Computed values

With r2SCAN+rVV10, we obtain for the point defect Hf$_{\mathrm{Ge}}$ in ordered GeSe$_{0.25}$S$_{0.75}$ in No. 2 (ordered-alloy cell, site 2i, S coordination number 3, mean interatomic distance to these S atoms 2.44 Å) a d$_{min}$(Hf–S), q = +2 of 2.53 Å, a Hf displacement from the ideal lattice site, charge state +2 of 0.39 Å, a d$_{min}$(Hf–S), q = +1 of 2.54 Å, a Hf displacement from the ideal lattice site, charge state +1 of 0.40 Å, a d$_{min}$(Hf–S), q = 0 of 2.48 Å and a Hf displacement from the ideal lattice site, charge state 0 of 0.43 Å.